{"compound": "unsupported ZnO(100) film (NaCl structure, Fm-3m, 6 cation layers)", "system": "bare surfaces", "method": "r²SCAN+rVV10", "remark": "not checked against measurements", "σ_surf along the 3.01 Å cell vector (tension-positive convention) [N/m]": 4.21, "surface stress perpendicular to the 3.01 Å cell edge (tensile positive) [N/m]": 4.18, "magnitude of the surface stress f_xy (x along the 3.01 Å cell edge) [N/m]": 0.00}